The (001) surface of ScSnTe in P4/nmm (8.8 Å film) was studied in GGA-PBEsol, where its work function equals 4.97 eV.
Within GGA-PBEsol, Ga replacing Ge (GaGe) in rhombohedral Li2PbGeCl6 in R3, no. 146 (1 in 4) is found to have a substitution energy of 0.35 eV.
H replacing F (HF) in a sheet of UO2F2 (1 in 14) was studied in PBEsol+U, where its electron affinity equals 5.04 eV.
Sn replacing In (SnIn) (next to 2 As and 2 P) in monoclinic In2Ga4PAs5 in Cm, no. 8 (1 in 6) was studied in GGA-PBEsol (remark: doubtful), where its substitution energy equals 0.93 eV.
Pb replacing Mg (PbMg) in tetragonal MgZrRh in P4/nmm, no. 129 (1 in 18) was studied in r²SCAN, where its lattice constant a equals 3.267 Å, its lattice constant c equals 10.27 Å, its mean distance from the doped site to its 14 nearest neighbours equals 3.109 Å and its change in volume per atom equals 0.414 %.
tetragonal Sr2CrTaO6 in I4/m, no. 87 was studied in HISS (remark: not the ground state), where its calculated widest gap near the Fermi level equals 4.886 eV, its calculated gap between filled and empty levels equals 4.886 eV and its largest spin moment on one atom equals 2.587 μB.
monoclinic Ba8N4BrClI2 in P2/m, no. 10 was studied in HSE, where its energy of mixing from Ba4N2BrI and Ba4N2ClI in the R-3m structure equals 1.621 meV/atom.
the CrSi2-type TaGe2 (11-20) surface (6.6 Å film) was studied in r²SCAN, where its work function equals 4.23 eV.
A neutral H interstitial in Ca2PdAu in P4/mmm (32-atom cell, from the pure elements) was studied in GGA-PBEsol, where its defect formation energy equals -0.45 eV.
Within LDA, the tetragonal Rb3O4F (100) surface in I4/mmm, no. 139 (6.1 Å film) is found to have a density of states within about 0.2 eV of the Fermi level of 1.679 states/eV per atom.
monoclinic Ga2TeS in C2/m, no. 12 was studied in GLLB-SC, where its hole mass (harmonic mean over directions) equals 0.379 m_e.
Within HSEsol, the (001) surface of MnP-type FeAs in Pnma (11.8 Å film) (remark: not the ground state; doubtful) is found to have a work function of 5.05 eV.
Within GGA-PBEsol, monoclinic Ba2SnPb3Te6 in Cm, no. 8 is found to have a calculated band gap of 1.01 eV.
Fe substituting for Nb (4-fold site) in Nb3Si2 in P4/mbm (16.7% Fe) was studied in r²SCAN, where its lattice constant a equals 6.595 Å, its lattice constant c equals 3.533 Å, its mean distance from the doped site to its 4 nearest neighbours equals 2.531 Å and its change in volume per atom equals -3.238 %.
Ti4C3Ge in P63/mmc was studied in OFR2, where its density of states within about 0.4 eV of the Fermi level equals 0.283 states/eV per atom.
tetragonal Sr4Pd6Zn2Al7Ga in I-42m, no. 121 was studied in PET-OMat-S (machine-learned potential), where its energy of formation equals -0.61 eV per atom.
A neutral vacant Ge site (VGe) (site 3 of 4) in tetragonal Ge3Si2 in I-4m2, no. 119 (30-atom cell, Ge-rich) was studied in SevenNet-0 (machine-learned potential), where its defect formation energy equals 1.62 eV.
Within HSE, cubic CsNa2Bi in Fm-3m, no. 225 is found to have a calculated smallest direct gap of 0.538 eV.
A neutral Si-on-Ge antisite defect (SiGe) (site 5 of 7) in monoclinic Ge7Si5 in Pm, no. 6 (24-atom cell) was studied in r²SCAN, where its calculated widest gap near the Fermi level equals 0.740 eV and its calculated gap between filled and empty levels equals 0.740 eV.
Co replacing Pt (CoPt) in tetragonal Fe4Pt in I4/m, no. 87 (1 in 5) was studied in MACE-MPA-0 (machine-learned potential), where its substitution energy equals 0.36 eV.
the monoclinic W4Ni3 (010) surface in Cm, no. 8 (5.3 Å film) was studied in HSE (remark: doubtful: the cells may differ in a second way, such as a distortion that only some of them made, so their differences needn't come from the stated change), where its density of states within about 0.2 eV of the Fermi level equals 0.609 states/eV per atom.
A neutral vacant Ga site (VGa) (next to 2 N) in monoclinic Ga4Al4N5As3 in Cm, no. 8 (32-atom cell, from the pure elements) was studied in HSE (remark: doubtful: it includes the strain energy of another functional's geometry), where its defect formation energy equals 1.21 eV.
Within HSE03, tetragonal Sc4Sn2N in I4/mmm, no. 139 is found to have a density of states within about 0.4 eV of the Fermi level of 0.606 states/eV per atom.
Within HSE12s, Ti replacing W (TiW) in wolframite-type NiWO4 (1 in 4) (remark: not the ground state) is found to have a calculated gap between filled and empty levels of 2.656 eV, a net spin moment of the cell of 10 μB and a largest spin moment on one atom of 1.834 μB.